Computed values

[RPBE//r2SCAN+rVV10] rearranged form of amorphous Si3N4 with F and NH, after replacing 3.4 N per nm² by 3 F each, reaction N(surface) + 3 HF(g) → 3 F(surface) + NH3(g), in-plane supercell area: 1.16 nm2 (remark: not checked against measurements; a rebuilt layer, which a real surface needn't reach; its edge-sharing tetrahedra may be unusually reactive; one patch of a glass that a learned potential made): average reaction energy from zero to this coverage = -3.30 eV, ΔE_r averaged over the coverage interval starting at 2.6 nm⁻² and ending at this coverage = -2.89 eV
[RPBE//r2SCAN+rVV10] bare Cu(111) following nitrogen adsorption, 6.1 × 10¹⁴ cm⁻² N added, reaction N(g) → N(surface), in-plane supercell area: 0.66 nm2 (remark: r2SCAN+rVV10 missed its lab check; a rebuilt layer, which a real surface needn't reach): average reaction energy from zero to this coverage = -3.34 eV
[rev-vdW-DF2//r2SCAN+rVV10] O adsorbed on clean NiAl(110), coverage 4.3 nm⁻², reaction H2O(g) → O(surface) + H2(g), in-plane supercell area: 0.92 nm2 (remark: r2SCAN+rVV10 missed its lab check): average reaction energy from zero to this coverage = -1.10 eV
[RPBE//r2SCAN+rVV10] initially bare Si0.5Ge0.5(100), with buckled dimers (p(2×2)), after adsorbing 9.8 F per nm², reaction 1/2 F2(g) → F(surface), in-plane supercell area: 1.23 nm2 (remark: r2SCAN+rVV10 missed its lab check on metals; a rebuilt layer, which a real surface needn't reach; one random arrangement of the alloy): average reaction energy from zero to this coverage = -4.05 eV, ΔE_r averaged over the coverage interval starting at 8.2 nm⁻² and ending at this coverage = -4.06 eV
[(RPA+rSE)@PBEsol//r2SCAN+rVV10] hydroxylated monoclinic HfO2(-111), with 2.3 terminal OH and 2.3 bridging OH per nm², after adsorbing 0.8 HF per nm², reaction HF(g) → HF(surface, split or whole), 1.31 nm² cell (remark: not checked against measurements; rSE may overbind here): average reaction energy from zero to this coverage = -1.96 eV
[r2SCAN+rVV10] fluorinated bixbyite In2O3(111), with 3.4 bridging F per nm², after replacing 2.3 O per nm² by 2 F each, reaction O(surface) + 2 HF(g) → 2 F(surface) + H2O(g), 1.78 nm² cell (remark: not checked against measurements; a rebuilt layer, which a real surface needn't reach): average reaction energy from zero to this coverage = -1.56 eV, ΔE_r averaged over the coverage interval starting at 1.7 nm⁻² and ending at this coverage = -1.49 eV
[r2SCAN+rVV10] (010)-oriented NiSi (Pnma axes, b shortest) with 10.6 hydrogen atoms per square nanometer adsorbed on its previously bare surface, reaction 1/2 H2(g) → H(surface), in-plane supercell area: 1.13 nm2 (remark: not checked against measurements; a rebuilt layer, which a real surface needn't reach; the starting surface has a lower form): average reaction energy from zero to this coverage = -0.46 eV, ΔE_r averaged over the coverage interval starting at 7.1 nm⁻² and ending at this coverage = -0.27 eV
[rev-vdW-DF2//r2SCAN+rVV10] rearranged form of bare β-Ga2O3(010), after replacing 5.1 O per nm² by S, reaction O(surface) + H2S(g) → S(surface) + H2O(g), in-plane supercell area: 1.37 nm2 (remark: not checked against measurements): average reaction energy from zero to this coverage = -0.95 eV, ΔE_r averaged over the coverage interval starting at 2.9 nm⁻² and ending at this coverage = -0.62 eV